{"formula": "HfTiMn3Fe", "sg": "P6_3/mmc, #194", "xc": "PBE", "lattice parameter a [angstrom]": 4.744, "lattice parameter c [angstrom]": 16.25}
{"formula": "Co2Ni3Si10", "sg": "C2/m", "case": "+2% biaxial strain in the (001) plane", "xc": "PBE", "lattice parameter a [angstrom]": 12.89, "lattice parameter b [angstrom]": 3.884, "lattice parameter c [angstrom]": 9.317, "density [g cm⁻³]": 4.776, "average nearest-neighbor distance ⟨d_NN⟩ [angstrom]": 2.329, "shortest Ni–neighbor distance in the first coordination shell [angstrom]": 2.340}
{"formula": "B2 ScAl", "xc": "PBE", "lattice parameter a [angstrom]": 3.380, "density [g cm⁻³]": 3.095, "average nearest-neighbor distance ⟨d_NN⟩ [angstrom]": 2.927, "experiment": "a = 3.45 Å (CsCl type, 298 K)"}
{"formula": "PdWS3Se", "sg": "P3m1, #156", "case": "under 3 GPa pressure", "xc": "rev-vdW-DF2", "lattice parameter a [angstrom]": 3.353, "lattice parameter c [angstrom]": 11.10, "density [g cm⁻³]": 7.151, "average nearest-neighbor distance ⟨d_NN⟩ [angstrom]": 2.425, "average of the 6 shortest interatomic distances from the Pd site [angstrom]": 2.426}